[r2SCAN] CaPd2As2 (space group I4/mmm, no. 139), (001) in-plane biaxial strain of -1.5% (remark: without LO-TO splitting): highest zone-center phonon = 241 cm-1
[GFN1-xTB (tight binding)] Al4SbPAs2 (space group Pm, no. 6), -3% biaxial strain parallel to (001), zero out-of-plane strain (remark: without LO-TO splitting): highest zone-center phonon = 469 cm-1
[PET-OMAD-S (machine-learned potential)] Ta6AlSiC4 (space group P-6m2) (remark: without LO-TO splitting): highest zone-center phonon = 650 cm-1
[PET-OMat-S+D3(BJ) (machine-learned potential)] HfTiS4 (space group P-3m1), +2% biaxial strain in the (0001) plane, other dimensions held (remark: without LO-TO splitting): highest zone-center phonon = 340 cm-1